First-principles data

Formula, Space group, System, Theory, Remark, Result
SnSi2, "Pmna, orthorhombic", -, LAK, -, calculated Eg 0.00 eV
CdAl4As2P2S, "Pm, monoclinic", biaxially strained by +0.75% in the (001) plane, HSE06, -, calculated direct band gap 2.377 eV; energy difference ΔE with respect to the unstrained lattice 1.213 meV atom⁻¹; average in-plane stress (tensile positive) 1.217 GPa
Mg2Pb3Se3S2, "Imm2, orthorhombic", "ε_[100] = -1.5%, uniaxial", HSE06, -, average volume per atom 24.8 Å^3/atom
BaScGeF, "P4/nmm, tetragonal", -, r2SCAN, -, electron band mass 2.39 m0
C6HF5O, Cc, -, HSE06+D3(BJ), -, calculated Eg 4.33 eV
IrCo6Ni5, "Cmmm, orthorhombic", -, N12, -, magnetic moment 1.12 μ_B/atom
B2 tin monotelluride, -, external pressure of 2 GPa, PBEsol, -, D(E) averaged from about 0.2 eV below to about 0.2 eV above EF 0.668 states/eV per atom; Fermi velocity averaged over the Fermi surface 8.708 10⁵ m/s
Ag3TlTiS4, P-43m, -, PBEsol, without LO-TO splitting, ω_max(Γ) 395 cm^-1
dimolybdenum trisulfide, "P21/m, monoclinic", +2.25% biaxial (001) strain at constant perpendicular cell length, r2SCAN, -, mean nearest-neighbour distance 2.388 Å; minimum first-shell coordination distance d_min of Mo 2.327 Å; distance from molybdenum to the furthest atom in its first coordination sphere 2.872 Å
Hf3AuN, "Pm-3m, cubic", biaxially strained by -1% in the (110) plane, r2SCAN, -, average volume per atom 16.7 Å^3/atom
CaFeIrGe2, "I-4m2, tetragonal", biaxially strained by -0.75% in the (100) plane, HISS, -, magnetic moment 0.67 μ_B/atom
LaGa2, "P6/mmm, hexagonal", biaxially strained by -2.4% in the (11-20) plane, PBEsol, -, strain perpendicular to the (11-20) plane 1.244 %